Relaxed structures from a DFT study of Zn on Si's site near the interface of amorphous SiO2 on amorphous InGaZnO4

They can include metastable forms and reference structures, such as a clean host or a free molecule. Learned potentials proposed many of the starting structures, and made any amorphous part.

A periodic cell (Ga20In20O150Si34Zn21, charge -2), relaxed in HSE06:
245
Lattice="11 0 0 0 11 0 0 0 26.3236" pbc="T T T"
Si 9.299 10.036 0.097
O 7.611 9.944 0.163
O 9.745 0.518 0.345
O 6.726 1.876 0.361
O 4.655 3.745 0.527
O 1.544 7.473 0.507
Zn 8.848 2.119 0.611
Zn 0.449 5.776 0.63
Ga 6.272 0.148 0.697
O 2.182 2.502 0.71
O 2.126 10.474 0.771
In 5.399 5.773 0.926
O 9.544 6.022 1.015
O 6.688 7.404 1.1
O 9.982 9.023 1.182
In 8.644 7.557 1.938
Ga 0.908 8.671 1.949
Zn 2.963 3.871 2.013
In 1.891 0.996 2.181
O 9.033 3.185 2.188
O 1.039 4.709 2.214
O 6.063 10.781 2.446
O 4.301 5.369 2.652
Zn 4.634 9.382 2.718
O 2.679 8.444 2.804
Ga 10.669 3.585 2.882
O 5.99 2.825 3.15
O 10.925 7.449 3.1
O 0.731 10.228 3.11
O 0.402 1.961 3.274
O 3.505 10.918 3.264
O 3.097 2.493 3.417
Zn 7.858 2.494 3.539
Zn 3.636 6.976 3.707
O 8.179 8.579 3.657
Ga 5.566 4.494 3.777
O 7.02 5.61 3.879
Zn 7.384 10.307 3.884
In 5.005 1.201 3.974
Zn 0.742 5.88 4.014
Ga 2.245 9.86 4.135
O 5.139 8.154 4.153
O 8.565 0.812 4.288
O 10.322 4.493 4.494
In 10.657 0.595 4.678
Zn 6.828 7.407 4.825
In 9.958 8.193 4.811
O 2.433 6.129 4.931
Ga 2.544 2.197 5.179
O 6.04 10.822 5.186
O 1.772 0.52 5.36
O 4.77 4.561 5.426
In 8.396 4.963 5.39
O 7.356 3.149 5.514
O 2.743 8.987 5.626
O 8.581 6.973 5.786
O 10.652 9.818 5.766
O 4.258 1.906 5.856
Zn 4.945 9.311 5.909
O 0.233 6.951 6.045
O 1.828 3.616 6.102
O 10.191 1.823 6.347
Ga 3.16 4.932 6.294
In 8.046 1.293 6.409
Zn 10.881 3.637 6.399
Ga 1.976 7.5 6.442
Ga 5.637 3.505 6.718
O 6.182 7.968 6.838
O 9.469 4.806 7.26
O 8.2 10.439 7.328
In 1.974 10.466 7.269
O 3.227 6.429 7.378
O 6.149 1.816 7.487
Ga 10.084 6.617 7.502
O 4.188 10.155 7.539
Ga 4.471 0.973 7.594
O 6.579 4.908 7.582
Zn 10.074 9.785 7.67
Ga 7.512 8.79 7.823
O 3.959 3.893 7.884
O 2.694 1.329 8.037
Zn 5.23 6.687 8.026
O 1.571 8.551 7.981
O 9.21 8.082 8.201
O 8.508 2.265 8.389
Zn 10.407 1.662 8.493
O 0.317 10.954 8.521
Ga 2.43 3.014 8.632
Ga 7.944 4.072 8.577
O 0.58 3.309 8.734
O 0.42 6.158 8.761
Ga 6.749 1.52 9.29
In 2.221 7.179 9.443
O 4.991 0.768 9.513
O 4.337 7.702 9.471
O 6.859 9.102 9.525
Ga 10.771 4.716 9.682
In 4.807 9.659 9.733
O 6.615 3.312 9.86
Zn 4.884 4.274 9.911
O 8.926 4.948 9.875
O 3.192 3.123 10.345
Zn 0.998 10.258 10.386
O 6.156 5.943 10.515
O 3.347 5.715 10.553
O 7.571 0.701 10.67
In 8.316 9.74 10.844
O 3.077 10.185 10.854
O 10.174 10.454 11.037
O 1.331 8.183 11.118
O 1.278 1.109 11.244
In 3.397 1.22 11.154
Ga 7.844 5.749 11.245
O 9.675 2.528 11.413
O 0.478 5.016 11.352
Ga 4.733 6.771 11.358
Zn 2.341 4.42 11.563
In 7.586 2.536 11.748
O 8.901 7.179 11.685
O 5.433 2.077 12.047
O 4.768 8.55 12.042
Ga 10.643 1.062 12.074
In 0.123 6.965 12.355
Zn 10.335 3.909 12.609
O 7.671 4.483 12.575
O 7.497 9.527 12.737
In 2.692 8.96 12.751
O 4.557 5.98 13.061
O 3.443 1.22 13.336
O 2.137 6.948 13.443
Zn 8.449 7.942 13.447
Si 5.064 1.522 13.527
O 2.545 4.317 13.489
Ga 5.718 9.197 13.523
O 9.886 0.076 13.611
O 0.188 2.43 13.609
Zn 7.85 0.164 13.746
O 10.269 5.522 13.696
O 10.312 8.396 13.664
O 5.813 0.091 13.759
O 7.99 2.057 13.829
O 1.317 10.073 13.806
Si 3.206 5.785 13.902
Si 10.793 9.839 14.223
In 2.091 2.429 14.31
O 6.71 7.861 14.44
In 6.945 3.818 14.519
O 4.079 9.196 14.581
O 5.283 2.614 14.662
Zn 9.698 2.275 14.909
Si 9.709 5.44 15.21
O 8.925 4.056 15.411
O 3.433 5.742 15.516
O 8.667 6.677 15.485
O 6.315 5.414 15.553
Si 7.026 6.814 15.643
O 10.345 9.813 15.801
Si 4.087 9.744 16.11
O 10.998 5.549 16.177
O 2.097 2.212 16.274
O 5.454 10.574 16.358
O 10.106 1.377 16.471
O 2.82 10.664 16.491
O 7.989 10.809 16.608
Si 9.636 10.908 16.769
Si 3.64 5.167 17.003
O 6.636 7.51 17.05
O 4.445 3.775 17.066
O 4.174 8.532 17.176
Si 6.579 0.212 17.296
Si 2.504 1.056 17.28
O 6.341 1.822 17.379
O 2.147 4.98 17.64
Si 0.601 5.448 17.648
Si 5.253 7.564 17.88
Si 5.007 2.566 17.953
O 4.492 6.151 17.98
O 3.849 1.458 18.117
O 0.536 6.937 18.309
O 10.024 10.549 18.315
O 1.377 0.807 18.405
O 10.673 4.447 18.526
O 6.46 10.627 18.811
Si 10.96 0.593 19.118
O 5.746 8.121 19.334
O 10.123 1.962 19.351
O 5.435 3.143 19.412
O 2.586 8.085 19.619
Si 1.151 7.337 19.731
Si 10.399 3.476 19.776
Si 5.86 9.637 19.921
O 4.327 9.956 20.363
O 3.161 3.966 20.455
O 1.375 5.977 20.563
O 0.179 8.334 20.551
O 0.277 10.982 20.582
O 0.7 3.451 20.728
Si 4.745 3.834 20.672
O 9.157 4.034 20.682
O 5.285 5.345 20.886
Si 3.333 8.797 20.872
Si 1.808 4.532 21.099
O 6.717 9.768 21.275
Si 0.624 9.654 21.393
O 4.061 7.63 21.743
O 2.196 9.518 21.759
O 5.015 2.963 22.003
Si 5.026 6.389 22.083
Si 8.852 3.92 22.26
O 6.483 6.947 22.435
O 7.584 2.97 22.523
O 1.949 4.713 22.69
O 8.907 7.989 22.822
O 10.868 9.715 22.799
Si 6.781 10.333 22.8
O 6.109 0.799 22.924
O 8.538 5.371 22.95
Si 6.148 2.399 22.996
O 10.177 3.409 23.021
O 8.369 10.555 23.092
Si 7.869 6.83 23.205
O 4.391 5.549 23.339
Si 9.442 9.404 23.427
Si 2.937 5.056 23.901
O 6.131 9.326 23.854
O 5.807 2.903 24.494
Si 10.577 3.44 24.593
O 2.384 6.343 24.722
O 0.748 2.359 24.828
O 2.979 3.69 24.777
O 7.608 6.862 24.809
O 9.654 9.318 25.011
O 2.999 0.926 25.079
O 2.835 9.075 25.071
O 10.899 4.931 25.182
O 9.151 3.168 25.346
Si 2.261 2.364 25.424
In 6.214 8.414 25.643
In 8.713 5.25 25.677
Si 2.755 7.573 25.716
Si 3.163 10.483 25.866
Si 5.963 3.205 26.075
O 4.308 7.273 26.198
O 6.889 4.535 26.32
O 4.764 10.306 26.311

A periodic cell (Ga20In20O150Si34Zn21, charge +3, net moment 1 μB), relaxed in HSE06:
245
Lattice="11 0 0 0 11 0 0 0 26.3236" pbc="T T T"
O 6.851 4.543 0.049
Si 9.239 10.095 0.115
O 7.548 9.971 0.239
O 4.561 10.326 0.278
O 6.628 1.902 0.368
O 9.681 0.561 0.457
Zn 8.78 2.17 0.537
Zn 0.466 5.813 0.501
O 1.565 7.486 0.549
O 4.588 3.803 0.554
Ga 6.18 0.17 0.672
O 2.104 2.501 0.715
O 1.912 10.403 0.827
In 5.381 5.812 0.92
O 9.576 6.021 1.03
O 6.702 7.418 1.104
O 9.967 9.076 1.181
Ga 0.892 8.809 1.849
Zn 2.994 3.893 1.923
In 8.662 7.571 1.894
O 9.08 3.277 2.11
In 1.822 1.038 2.169
O 1.087 4.779 2.156
O 6.014 10.898 2.487
Zn 4.516 9.495 2.554
O 4.312 5.489 2.696
Ga 10.702 3.683 2.806
O 2.675 8.544 2.828
O 10.942 7.583 3.104
O 5.999 3.003 3.158
O 0.673 10.287 3.219
O 3.453 0.015 3.309
O 0.442 2.084 3.333
O 3.128 2.581 3.419
Zn 7.847 2.673 3.4
O 8.148 8.61 3.625
Zn 7.51 10.386 3.615
Zn 3.633 7.071 3.683
In 4.997 1.348 3.849
Ga 5.552 4.642 3.824
Zn 0.836 6 3.778
O 7.007 5.754 3.95
O 8.519 0.974 4.131
O 5.092 8.355 4.23
Ga 2.235 9.901 4.15
O 10.369 4.649 4.431
In 10.637 0.672 4.629
Zn 6.827 7.541 4.813
In 9.946 8.313 4.774
O 2.391 6.237 4.935
O 6.521 0.269 5.146
Ga 2.548 2.198 5.142
In 8.457 5.093 5.346
O 1.688 0.565 5.441
O 4.757 4.608 5.496
O 7.365 3.337 5.567
O 2.614 9.059 5.725
O 4.241 1.753 5.802
O 10.038 10.06 5.794
O 8.608 7.08 5.877
Zn 4.705 9.011 6.024
O 10.153 2 6.226
O 1.893 3.592 6.189
Zn 10.922 3.809 6.196
Ga 3.111 5.02 6.24
O 0.148 7.246 6.162
In 8.04 1.432 6.299
Ga 1.871 7.574 6.536
Ga 5.725 3.656 6.773
O 6.207 8.006 6.891
O 9.509 4.883 7.28
In 2.066 10.594 7.316
O 2.925 6.383 7.449
Ga 4.626 1.004 7.547
O 6.197 1.961 7.495
Ga 9.936 6.778 7.496
O 4.308 10.181 7.5
O 6.652 4.997 7.746
Zn 9.96 10.014 7.736
Ga 7.427 8.993 7.844
O 7.909 10.807 7.797
O 4.061 3.941 7.975
O 2.911 1.322 8.226
Zn 10.556 1.842 8.215
O 1.677 8.739 8.238
O 9.126 8.304 8.286
O 8.643 2.276 8.385
Zn 5.742 6.689 8.396
O 0.345 0.108 8.465
Ga 2.524 3.058 8.604
Ga 8.031 4.03 8.579
O 0.697 3.378 8.793
O 0.271 6.36 8.839
Ga 7.148 1.211 9.14
In 2.269 7.006 9.407
O 5.333 0.589 9.53
O 4.349 7.604 9.469
Ga 10.828 4.803 9.632
O 6.759 8.87 9.565
In 4.734 9.575 9.72
O 6.716 3.155 9.845
Zn 4.969 4.19 9.812
O 8.977 4.851 9.947
Zn 1.024 9.711 10.018
O 3.174 3.03 10.413
O 6.128 5.893 10.468
O 3.35 5.619 10.62
O 10.22 10.047 10.723
O 7.964 0.576 10.775
In 8.37 9.073 10.814
O 2.948 10.369 10.787
In 3.836 1.214 11.004
O 1.5 8.075 11.136
Ga 7.81 5.699 11.174
Ga 4.681 6.756 11.343
O 0.491 4.956 11.372
Ga 9.735 0.595 11.531
O 9.753 2.418 11.541
Zn 2.366 4.324 11.646
O 8.785 7.148 11.64
In 7.574 2.526 11.668
O 5.584 1.98 12.042
O 4.714 8.591 11.975
In 0.356 6.876 12.443
O 1.098 1.589 12.451
Zn 10.024 4.044 12.464
O 7.827 4.45 12.545
O 7.499 9.392 12.701
In 2.714 9.059 12.776
O 4.657 6.06 13.09
O 9.79 0.011 13.343
O 3.537 1.251 13.272
Si 5.144 1.384 13.486
O 0.845 2.098 13.495
O 2.219 6.997 13.509
Zn 8.463 7.842 13.541
O 10.322 8.357 13.463
Ga 5.722 9.084 13.507
O 2.685 4.366 13.576
O 10.349 5.463 13.696
O 1.253 10.09 13.732
Zn 7.836 0.046 13.777
O 7.905 2.03 13.832
O 5.875 10.992 13.774
Si 3.313 5.877 13.953
Si 10.726 9.816 14.061
In 6.968 3.846 14.474
O 6.683 7.819 14.496
O 5.274 2.573 14.6
O 4.087 9.173 14.555
In 3.186 2.822 14.853
Zn 9.362 2.22 15.129
Si 9.767 5.427 15.215
O 8.94 4.052 15.365
O 8.673 6.638 15.382
O 6.32 5.36 15.551
O 3.519 5.779 15.557
O 10.117 9.736 15.578
Si 7.034 6.767 15.681
Si 4.109 9.662 16.125
O 2.012 2.019 16.184
O 0.019 5.562 16.182
O 10.259 1.22 16.287
O 5.433 10.57 16.346
O 2.811 10.518 16.527
O 7.954 10.925 16.546
Si 9.607 10.826 16.681
O 4.294 3.708 16.93
Si 3.636 5.215 17.072
O 6.736 7.397 17.12
O 4.282 8.41 17.122
Si 6.537 0.229 17.309
Si 2.452 0.922 17.276
O 6.261 1.845 17.352
O 2.137 5.041 17.644
Si 0.57 5.463 17.694
Si 5.341 7.506 17.944
Si 4.921 2.561 17.954
O 4.588 6.073 18.039
O 3.793 1.426 18.065
O 10.006 10.476 18.203
O 0.446 6.939 18.338
O 1.33 0.705 18.383
O 10.66 4.39 18.474
O 6.446 10.629 18.805
Si 10.895 0.528 19.08
O 10.082 1.92 19.21
O 5.309 3.251 19.344
O 5.798 8.125 19.361
O 2.502 8.026 19.638
Si 10.366 3.412 19.732
Si 1.048 7.32 19.784
Si 5.816 9.655 19.941
O 4.25 9.929 20.257
O 3.097 4.054 20.459
O 9.107 3.956 20.607
O 1.209 5.935 20.584
O 0.095 8.33 20.598
O 0.14 10.955 20.554
O 0.663 3.379 20.688
Si 4.678 3.911 20.672
O 5.262 5.402 20.895
Si 3.257 8.803 20.853
Si 1.709 4.51 21.119
O 6.598 9.823 21.328
Si 0.547 9.666 21.41
O 2.132 9.566 21.719
O 4.004 7.672 21.752
O 4.962 2.998 21.965
Si 4.961 6.427 22.105
Si 8.799 3.938 22.191
O 7.519 3.026 22.517
O 6.391 7.009 22.532
O 1.849 4.681 22.714
O 8.513 5.429 22.788
O 8.829 8.062 22.822
O 10.815 9.766 22.827
Si 6.704 10.408 22.844
O 6.029 0.868 22.962
Si 6.083 2.465 22.99
O 10.122 3.435 22.968
O 8.298 10.621 23.096
Si 7.847 6.845 23.16
O 4.296 5.549 23.322
Si 9.372 9.47 23.426
Si 2.867 5.024 23.901
O 6.051 9.459 23.964
O 5.733 2.988 24.492
Si 10.51 3.447 24.534
O 0.658 2.35 24.824
O 2.92 3.649 24.778
O 2.342 6.292 24.789
O 7.638 6.83 24.789
O 9.555 9.393 25.023
O 2.786 9.068 25.108
O 2.88 0.878 25.157
O 10.839 4.93 25.151
O 9.07 3.188 25.281
Si 2.167 2.346 25.415
In 6.291 8.351 25.598
In 8.688 5.245 25.704
Si 2.753 7.553 25.723
Si 3.025 10.45 25.943
Si 5.889 3.247 26.072
O 4.32 7.292 26.183

A periodic cell (Ga20In20O150Si34Zn21, charge +2, net moment 2 μB), relaxed in HSE06:
245
Lattice="11 0 0 0 11 0 0 0 26.3236" pbc="T T T"
O 6.858 4.57 0.048
Si 9.256 10.103 0.097
O 7.566 9.994 0.219
O 4.616 10.345 0.221
O 9.715 0.577 0.361
O 6.664 1.924 0.372
Zn 8.81 2.176 0.521
Zn 0.464 5.842 0.535
O 1.56 7.514 0.535
O 4.608 3.811 0.564
Ga 6.211 0.194 0.702
O 2.124 2.527 0.727
O 1.968 10.441 0.833
In 5.388 5.831 0.938
O 9.573 6.065 1.038
O 6.71 7.438 1.108
O 9.98 9.109 1.185
In 8.668 7.618 1.916
Ga 0.906 8.825 1.863
Zn 3.005 3.908 1.952
O 9.083 3.281 2.092
In 1.87 1.062 2.197
O 1.083 4.797 2.169
O 6.036 10.897 2.49
Zn 4.557 9.492 2.583
O 4.313 5.477 2.701
Ga 10.7 3.686 2.809
O 2.673 8.54 2.817
O 10.944 7.592 3.104
O 5.999 2.941 3.196
O 0.692 10.313 3.201
O 3.476 0.011 3.33
O 0.455 2.1 3.325
O 3.145 2.584 3.43
Zn 7.858 2.585 3.353
Zn 3.651 7.083 3.712
O 8.153 8.607 3.663
Ga 5.548 4.597 3.821
Zn 0.824 6.006 3.807
Zn 7.431 10.38 3.781
O 7.001 5.72 3.942
In 5.03 1.282 3.97
Ga 2.24 9.896 4.136
O 8.549 0.953 4.158
O 5.108 8.342 4.171
O 10.35 4.644 4.43
In 10.63 0.685 4.622
Zn 6.82 7.511 4.793
In 9.961 8.293 4.796
O 2.391 6.253 4.943
Ga 2.541 2.248 5.149
In 8.429 5.041 5.341
O 6.227 10.993 5.254
O 1.699 0.622 5.445
O 4.757 4.654 5.494
O 7.32 3.289 5.595
O 2.61 9.114 5.714
O 10.102 10.04 5.796
O 4.245 1.922 5.881
O 8.641 7.03 5.879
Zn 5.043 9.436 5.854
In 7.936 1.305 6.228
O 10.112 1.978 6.231
O 1.851 3.644 6.167
Zn 10.881 3.771 6.196
Ga 3.105 5.021 6.238
O 0.208 7.229 6.171
Ga 1.953 7.604 6.511
Ga 5.67 3.577 6.73
O 6.211 8.041 6.811
O 9.47 4.854 7.279
In 2.067 10.586 7.29
O 3.134 6.456 7.409
O 6.199 1.911 7.515
Ga 9.958 6.744 7.469
O 4.283 10.185 7.513
Ga 4.61 0.998 7.577
Zn 9.951 9.993 7.726
O 6.525 4.955 7.759
O 7.93 10.751 7.783
Ga 7.436 8.912 7.862
O 3.999 3.945 7.989
Zn 5.34 6.675 8
Zn 10.517 1.803 8.191
O 1.697 8.715 8.232
O 2.897 1.309 8.266
O 9.148 8.259 8.291
O 8.625 2.257 8.395
O 0.348 0.077 8.464
Ga 7.987 4.017 8.544
Ga 2.498 3.04 8.655
O 0.667 3.335 8.803
O 0.319 6.287 8.789
Ga 7.164 1.186 9.13
In 2.262 7.013 9.401
O 4.364 7.585 9.47
O 5.342 0.575 9.555
Ga 10.802 4.768 9.623
O 6.771 8.904 9.576
Zn 5.038 4.245 9.739
In 4.736 9.561 9.689
O 6.712 3.131 9.837
O 8.947 4.848 9.918
Zn 1.03 9.73 9.997
O 3.138 3.021 10.45
O 3.293 5.648 10.633
O 6.092 5.799 10.587
O 10.227 10.039 10.738
O 7.968 0.566 10.788
In 8.379 9.063 10.81
O 2.949 10.361 10.797
In 3.846 1.212 10.99
O 1.467 8.084 11.127
Ga 7.802 5.687 11.167
Ga 4.674 6.735 11.345
O 0.455 4.956 11.367
Ga 9.74 0.594 11.526
O 9.756 2.413 11.553
In 7.572 2.528 11.647
Zn 2.342 4.331 11.647
O 8.797 7.131 11.642
O 4.696 8.574 11.978
O 5.587 1.977 12.053
In 0.324 6.88 12.424
O 1.087 1.574 12.468
Zn 10.01 4.047 12.471
O 7.864 4.437 12.554
In 2.697 9.053 12.749
O 7.483 9.368 12.692
O 4.616 6.07 13.115
O 9.784 0.009 13.348
O 3.533 1.25 13.282
Si 5.143 1.378 13.49
O 0.835 2.092 13.508
O 2.175 7.005 13.52
Zn 8.45 7.828 13.536
O 10.303 8.354 13.479
Ga 5.704 9.066 13.5
O 2.644 4.374 13.586
Zn 7.82 0.036 13.715
O 10.354 5.464 13.71
O 1.247 10.081 13.736
O 7.89 2.014 13.825
O 5.863 10.977 13.77
Si 3.27 5.886 13.963
Si 10.719 9.813 14.065
In 6.966 3.839 14.46
O 6.675 7.809 14.499
O 5.269 2.565 14.61
O 4.076 9.171 14.559
In 3.172 2.813 14.823
Zn 9.352 2.195 15.097
Si 9.76 5.415 15.218
O 8.938 4.036 15.363
O 8.662 6.623 15.391
O 6.311 5.345 15.55
O 3.483 5.784 15.57
O 10.126 9.747 15.59
Si 7.023 6.753 15.679
Si 4.105 9.669 16.12
O 2.02 2.035 16.192
O 0.005 5.553 16.198
O 10.245 1.238 16.301
O 5.429 10.576 16.347
O 2.811 10.529 16.53
O 7.955 10.92 16.566
Si 9.607 10.836 16.687
O 4.295 3.717 16.943
Si 3.621 5.215 17.078
O 6.723 7.383 17.12
O 4.277 8.422 17.127
Si 6.534 0.234 17.307
Si 2.457 0.934 17.278
O 6.263 1.85 17.351
O 2.127 5.032 17.665
Si 0.561 5.459 17.704
Si 5.33 7.51 17.942
Si 4.924 2.567 17.954
O 4.567 6.083 18.045
O 3.797 1.431 18.073
O 10.015 10.483 18.209
O 0.444 6.939 18.344
O 1.334 0.721 18.388
O 10.649 4.394 18.494
O 6.439 10.639 18.806
Si 10.901 0.533 19.085
O 10.085 1.922 19.231
O 5.32 3.245 19.35
O 5.795 8.132 19.358
O 2.505 8.04 19.632
Si 10.366 3.415 19.75
Si 1.057 7.321 19.784
Si 5.818 9.661 19.939
O 4.254 9.936 20.266
O 3.105 4.03 20.474
O 9.109 3.959 20.626
O 1.237 5.936 20.579
O 0.103 8.325 20.604
O 0.152 10.952 20.556
O 0.668 3.386 20.699
Si 4.689 3.903 20.678
O 5.259 5.4 20.887
Si 3.261 8.806 20.853
Si 1.722 4.51 21.127
O 6.611 9.836 21.318
Si 0.553 9.663 21.415
O 4.005 7.669 21.742
O 2.138 9.565 21.724
O 4.99 2.998 21.972
Si 4.969 6.429 22.097
Si 8.81 3.944 22.213
O 7.543 3.013 22.537
O 6.402 7.012 22.501
O 1.862 4.696 22.719
O 8.506 5.431 22.803
O 8.837 8.055 22.808
O 10.82 9.764 22.828
Si 6.715 10.404 22.843
O 6.043 0.865 22.973
Si 6.102 2.463 23.007
O 10.147 3.464 22.979
O 8.309 10.613 23.101
Si 7.842 6.853 23.165
O 4.312 5.555 23.318
Si 9.378 9.457 23.428
Si 2.879 5.05 23.907
O 6.061 9.431 23.934
O 5.748 2.992 24.502
Si 10.529 3.488 24.549
O 0.678 2.391 24.836
O 2.936 3.683 24.791
O 2.357 6.334 24.767
O 7.623 6.851 24.788
O 9.562 9.356 25.021
O 2.803 9.098 25.106
O 2.902 0.913 25.153
O 10.855 4.97 25.163
O 9.084 3.229 25.282
Si 2.187 2.376 25.431
In 6.276 8.392 25.621
In 8.692 5.282 25.719
Si 2.758 7.584 25.723
Si 3.062 10.482 25.939
Si 5.909 3.262 26.084
O 4.319 7.309 26.194

A periodic cell (Ga20In20O150Si34Zn21), relaxed in HSE06:
245
Lattice="11 0 0 0 11 0 0 0 26.3236" pbc="T T T"
O 6.859 4.57 0.029
O 4.713 10.329 0.042
Si 9.274 10.095 0.105
O 7.586 9.988 0.194
O 9.72 0.571 0.389
O 6.673 1.916 0.378
O 4.615 3.799 0.547
O 1.541 7.508 0.52
Zn 8.805 2.168 0.584
Zn 0.434 5.824 0.588
Ga 6.231 0.181 0.706
O 2.155 2.515 0.713
O 2.079 10.461 0.802
In 5.38 5.819 0.944
O 9.532 6.06 1.023
O 6.662 7.454 1.117
O 9.968 9.076 1.184
In 8.623 7.612 1.905
Ga 0.908 8.754 1.907
Zn 2.976 3.894 1.974
In 1.874 1.03 2.186
O 9.021 3.253 2.161
O 1.036 4.757 2.188
O 6.014 10.82 2.469
O 4.29 5.431 2.686
Zn 4.571 9.421 2.7
Ga 10.659 3.644 2.847
O 2.678 8.494 2.834
O 10.941 7.518 3.09
O 0.71 10.284 3.121
O 5.957 2.879 3.179
O 0.405 2.036 3.285
O 3.472 10.961 3.331
O 3.092 2.545 3.42
Zn 7.823 2.546 3.461
O 8.137 8.581 3.664
Ga 5.52 4.54 3.817
Zn 3.624 7.025 3.752
Zn 7.376 10.332 3.836
O 6.979 5.654 3.927
Zn 0.786 5.938 3.893
In 4.998 1.232 3.99
O 8.523 0.877 4.216
O 5.103 8.249 4.231
Ga 2.204 9.883 4.157
O 10.32 4.573 4.472
In 10.61 0.649 4.624
In 9.935 8.208 4.779
O 2.39 6.173 4.945
Zn 6.801 7.434 4.851
Ga 2.515 2.227 5.156
O 6.129 10.917 5.246
O 1.702 0.577 5.382
In 8.388 4.993 5.37
O 4.727 4.616 5.478
O 7.285 3.222 5.558
O 2.581 9.035 5.703
O 10.485 9.894 5.725
O 8.575 6.998 5.84
O 4.216 1.907 5.866
Zn 5.005 9.34 5.932
O 0.162 7.064 6.11
O 1.818 3.601 6.187
In 7.917 1.3 6.31
O 10.101 1.907 6.273
Zn 10.851 3.707 6.287
Ga 3.096 4.989 6.298
Ga 1.866 7.557 6.536
Ga 5.618 3.571 6.75
O 6.193 7.961 6.902
O 9.434 4.828 7.285
In 1.961 10.519 7.253
O 6.109 1.877 7.526
O 2.925 6.378 7.468
Ga 9.977 6.68 7.5
O 4.203 10.165 7.515
O 8.114 10.573 7.453
Ga 4.482 0.986 7.578
Zn 9.992 9.891 7.603
O 6.58 4.942 7.682
Ga 7.485 8.882 7.811
O 3.956 3.907 7.926
O 2.73 1.297 8.129
O 1.585 8.659 8.196
Zn 10.375 1.716 8.29
O 9.174 8.184 8.251
O 8.482 2.265 8.376
Zn 5.713 6.662 8.402
O 0.274 0.017 8.468
Ga 2.403 3.016 8.575
Ga 7.967 4.052 8.576
O 0.568 3.292 8.784
O 0.305 6.231 8.799
Ga 6.824 1.483 9.278
In 2.264 6.973 9.425
O 5.065 0.687 9.545
O 4.332 7.63 9.484
O 6.787 9.066 9.518
Ga 10.781 4.738 9.667
In 4.699 9.613 9.672
Zn 4.824 4.17 9.848
O 6.597 3.287 9.889
O 8.943 4.79 9.972
Zn 0.94 9.681 9.99
O 3.133 3.02 10.339
O 6.272 6.119 10.433
O 7.753 0.704 10.649
O 3.476 5.572 10.604
O 2.844 10.238 10.724
In 8.3 9.664 10.761
O 10.28 10.243 10.923
In 3.492 1.159 11.066
O 1.394 8.022 11.095
O 0.545 5 11.33
Ga 7.881 5.724 11.251
Ga 4.768 6.803 11.326
Zn 2.383 4.309 11.648
In 7.609 2.545 11.749
O 8.986 7.096 11.713
O 9.697 2.379 11.766
Ga 10.494 0.744 11.945
O 1.253 1.39 11.883
O 5.549 1.963 12.018
O 4.721 8.666 11.961
In 0.162 6.884 12.388
Zn 10.636 3.767 12.625
O 7.496 4.479 12.556
O 1.301 2.546 12.743
In 2.671 9.016 12.722
O 7.531 9.469 12.656
O 4.643 6.194 13.099
O 3.576 0.949 13.208
Zn 8.469 7.911 13.432
Si 5.154 1.35 13.451
O 2.154 7.025 13.47
Ga 5.708 9.143 13.494
O 9.895 0.037 13.595
O 2.727 4.455 13.572
Zn 7.904 0.096 13.719
O 10.344 5.328 13.708
O 10.339 8.348 13.655
O 5.942 0.002 13.83
O 1.305 10.053 13.827
O 7.781 2.043 13.931
Si 3.293 5.956 13.949
Si 10.8 9.781 14.25
In 2.776 2.547 14.38
In 6.741 3.874 14.438
O 6.721 7.883 14.43
O 5.042 2.566 14.536
O 4.094 9.186 14.568
Si 9.688 5.386 15.195
Zn 9.182 2.263 15.256
O 8.773 4.086 15.424
O 8.657 6.651 15.354
O 6.258 5.442 15.538
O 3.502 5.922 15.562
Si 7.024 6.82 15.619
O 10.271 9.747 15.795
O 2.033 2.129 16.147
Si 4.102 9.721 16.108
O 10.935 5.519 16.194
O 10.186 1.301 16.38
O 5.443 10.596 16.361
O 2.819 10.618 16.488
O 7.981 10.89 16.625
Si 9.631 10.868 16.78
O 4.396 3.812 16.982
Si 3.65 5.255 17.024
O 6.693 7.487 17.047
Si 2.473 1.032 17.224
O 4.231 8.508 17.162
Si 6.547 0.259 17.307
O 6.296 1.878 17.321
O 2.141 5.045 17.604
Si 0.578 5.465 17.659
Si 4.957 2.618 17.917
Si 5.315 7.569 17.9
O 3.808 1.5 18.037
O 4.548 6.155 18.032
O 1.347 0.827 18.347
O 0.483 6.953 18.305
O 10.026 10.552 18.317
O 10.685 4.432 18.525
O 6.431 10.7 18.822
Si 10.962 0.607 19.121
O 10.111 1.97 19.322
O 5.815 8.166 19.325
O 5.368 3.196 19.368
O 2.542 8.074 19.609
Si 1.094 7.353 19.735
Si 10.395 3.477 19.788
Si 5.843 9.682 19.927
O 4.288 9.947 20.312
O 3.142 4.056 20.455
O 0.137 8.371 20.545
O 0.304 0.011 20.573
O 1.283 5.987 20.565
O 0.698 3.441 20.734
Si 4.722 3.877 20.666
O 9.145 4.04 20.672
O 5.317 5.363 20.895
Si 3.303 8.792 20.853
Si 1.77 4.561 21.111
O 6.669 9.837 21.292
Si 0.609 9.676 21.398
O 4.045 7.632 21.713
O 2.179 9.511 21.757
O 4.985 2.979 21.98
Si 5.017 6.406 22.087
Si 8.825 3.96 22.252
O 7.546 3.028 22.524
O 6.452 6.997 22.468
O 1.911 4.743 22.701
O 8.88 8.044 22.835
O 10.844 9.765 22.796
Si 6.753 10.39 22.82
O 8.526 5.421 22.921
O 6.079 0.852 22.961
Si 6.114 2.451 23.002
O 10.149 3.443 23.012
O 8.344 10.61 23.091
Si 7.855 6.871 23.208
O 4.361 5.561 23.331
Si 9.417 9.461 23.428
Si 2.914 5.066 23.904
O 6.107 9.384 23.879
O 5.769 2.969 24.5
Si 10.542 3.473 24.583
O 0.703 2.384 24.838
O 2.951 3.692 24.773
O 2.37 6.345 24.75
O 7.601 6.892 24.818
O 9.628 9.391 25.016
O 2.943 0.928 25.101
O 2.81 9.093 25.076
O 10.866 4.961 25.18
O 9.106 3.209 25.327
Si 2.219 2.376 25.422
In 6.204 8.44 25.64
In 8.685 5.281 25.688
Si 2.746 7.59 25.719
Si 3.12 10.491 25.884
Si 5.92 3.251 26.084
O 4.3 7.306 26.203
